Calculated properties

Calculations on In₃AlGa₄O₁₂ [R3] with DFT-PBE yield a ΔH_f of -1.8 eV/atom.
Calculations on monoclinic Ga₂O₃(100) surface (11.9 Å thick layer) with DFT (LDA) yield a surface formation energy of 0.9 J m⁻².
With mBJ, we obtain for AlGa₂In₃N₆ [Cm] a theoretical max. energy gap near E_F of 1.754 eV and a theoretical HOMO-LUMO gap of 1.754 eV.
Calculations on V_Sn⁰ in Si₃Ge₂Sn [P3m1] (+1% biaxial strain in the (0001) plane of the ordered structure, 24-atom supercell, referenced to the pure elements) with MACE-MPA-0 (machine-learned potential) (remark: doubtful) yield a formation energy E_f of 1.3 eV.
Calculations on GaInTe₂(112̄0) surface [R3̄m] (6.3 Å thick layer) with DFT-PBEsol yield an average nearest-neighbor distance of 2.806 Å and a geometric slab thickness excluding atomic radii of 5.349 Å.
With DFT (LDA), we obtain for a neutral O interstitial in TaWMoP3 [P3m1] (24-atom cell) a D(E) averaged from about 0.4 eV below to about 0.4 eV above E_F of 0.396 states/eV per atom.
With DFT-PBE, we obtain for FeTeS(010) surface [P2₁/c] (11.8 Å thick layer) (remark: doubtful) a D(E) averaged from about 0.2 eV below to about 0.2 eV above E_F of 0.663 states/eV per atom.
Calculations on Al₄CuRu [I422] with PET-OMat-S (machine-learned potential) (remark: doubtful: the cell is unstable against strain in DFT) yield a G_H of 30.12 GPa, a Hill-averaged Young's modulus of 79.80 GPa, a c11 of 113.2 GPa, a c12 of 105.6 GPa, a c13 of 24.94 GPa and a c33 of 149.6 GPa.
Calculations on Co₃Ti₃SiGe₂ [P6̄] with DFT-PBE yield a D(E) averaged from about 0.4 eV below to about 0.4 eV above E_F of 0.767 states/eV per atom, a spin polarisation in the vicinity of the Fermi level of 3.21 % and a largest local magnetic moment (spin contribution) of 0.173 Bohr magnetons.
With DFT-PBE, we obtain for AlGaTi₂(110) surface [Pmmm] (6.9 Å thick layer) a surface formation energy of 1.6 J m⁻².
Calculations on V_Te⁰ (next to 2 Bi and 1 Sb) in a sheet of BiSbTe₃ (20 atoms/cell) with DFT-PBEsol (remark: doubtful) yield a theoretical max. energy gap near E_F of 0.454 eV.
Calculations on WTi(010) surface [Cmmm] (13.7 Å thick layer) with PBE+rVV10L yield a D(E) averaged from about 0.2 eV below to about 0.2 eV above E_F of 1.464 states/eV per atom.